First-principles data

According to binary-encounter-Bethe (BEB) theory on G0W0 levels//ωB97X-D3(BJ), gaseous HN3 (name: hydrazoic acid) (remark: not checked against measurements) has a total ionization cross section at an incident electron energy of 100 eV of 5.20 Å², a total ionization cross section at an incident electron energy of 200 eV of 4.38 Å², a total ionization cross section at an incident electron energy of 500 eV of 2.69 Å² and a total ionization cross section at an incident electron energy of 1000 eV of 1.66 Å².
According to binary-encounter-Bethe (BEB) theory on G0W0 levels//ωB97X-D3(BJ), gaseous WF5(NHtBu) (name: (tert-butylamido)pentafluorotungsten) (remark: not checked against measurements) has a total ionization cross section at an incident electron energy of 100 eV of 22.7 Å², a total ionization cross section at an incident electron energy of 200 eV of 19.5 Å², a total ionization cross section at an incident electron energy of 500 eV of 12.3 Å² and a total ionization cross section at an incident electron energy of 1000 eV of 7.65 Å².
According to binary-encounter-Bethe (BEB) theory on G0W0 levels//ωB97X-D3(BJ), gaseous Zr(CF3)Cl3 (name: trichloro(trifluoromethyl)zirconium) (remark: not checked against measurements) has a total ionization cross section at an incident electron energy of 100 eV of 18.2 Å², a total ionization cross section at an incident electron energy of 200 eV of 15.1 Å², a total ionization cross section at an incident electron energy of 500 eV of 9.16 Å² and a total ionization cross section at an incident electron energy of 1000 eV of 5.64 Å².
According to binary-encounter-Bethe (BEB) theory on G0W0 levels//ωB97X-D3(BJ), gaseous IrHF3 (name: trifluorohydridoiridium) (remark: not checked against measurements) has a total ionization cross section at an incident electron energy of 100 eV of 9.47 Å², a total ionization cross section at an incident electron energy of 200 eV of 8.44 Å², a total ionization cross section at an incident electron energy of 500 eV of 5.47 Å² and a total ionization cross section at an incident electron energy of 1000 eV of 3.45 Å².
According to binary-encounter-Bethe (BEB) theory on G0W0 levels//ωB97X-D3(BJ), gaseous ZrF4(PMe3) (name: tetrafluoro(trimethylphosphine)zirconium) (remark: not checked against measurements) has a total ionization cross section at an incident electron energy of 100 eV of 20.8 Å², a total ionization cross section at an incident electron energy of 200 eV of 17.5 Å², a total ionization cross section at an incident electron energy of 500 eV of 10.8 Å² and a total ionization cross section at an incident electron energy of 1000 eV of 6.69 Å².
According to binary-encounter-Bethe (BEB) theory on G0W0 levels//ωB97X-D3(BJ), gaseous Ti(vinyl)Cl3 (name: trichloro(vinyl)titanium) (remark: not checked against measurements) has a total ionization cross section at an incident electron energy of 100 eV of 18.0 Å², a total ionization cross section at an incident electron energy of 200 eV of 14.1 Å², a total ionization cross section at an incident electron energy of 500 eV of 8.19 Å² and a total ionization cross section at an incident electron energy of 1000 eV of 4.94 Å².
According to binary-encounter-Bethe (BEB) theory on G0W0 levels//ωB97X-D3(BJ), gaseous PtOBr (name: bromooxoplatinum) (remark: not checked against measurements; a ground state's spin is unsure; spin-contaminated) has a total ionization cross section at an incident electron energy of 100 eV of 11.1 Å², a total ionization cross section at an incident electron energy of 200 eV of 9.02 Å², a total ionization cross section at an incident electron energy of 500 eV of 5.41 Å² and a total ionization cross section at an incident electron energy of 1000 eV of 3.30 Å².
According to binary-encounter-Bethe (BEB) theory on G0W0 levels//ωB97X-D3(BJ), gaseous TaF5(AsH3) (name: (arsine)pentafluorotantalum) (remark: not checked against measurements) has a total ionization cross section at an incident electron energy of 100 eV of 14.0 Å², a total ionization cross section at an incident electron energy of 200 eV of 12.4 Å², a total ionization cross section at an incident electron energy of 500 eV of 7.94 Å² and a total ionization cross section at an incident electron energy of 1000 eV of 4.99 Å².
At the binary-encounter-Bethe (BEB) theory on G0W0 levels//ωB97X-D3(BJ) level, gaseous BCl2(NHtBu) (name: (tert-butylamino)dichloroborane) (remark: not checked against measurements) shows a total ionization cross section at an incident electron energy of 100 eV of 21.4 Å², a total ionization cross section at an incident electron energy of 200 eV of 16.8 Å², a total ionization cross section at an incident electron energy of 500 eV of 9.76 Å² and a total ionization cross section at an incident electron energy of 1000 eV of 5.89 Å².
At the binary-encounter-Bethe (BEB) theory on G0W0 levels//ωB97X-D3(BJ) level, gaseous ZrCl4(thf) (name: tetrachloro(tetrahydrofuran)zirconium) (remark: not checked against measurements) shows a total ionization cross section at an incident electron energy of 100 eV of 29.2 Å², a total ionization cross section at an incident electron energy of 200 eV of 22.9 Å², a total ionization cross section at an incident electron energy of 500 eV of 13.3 Å² and a total ionization cross section at an incident electron energy of 1000 eV of 8.04 Å².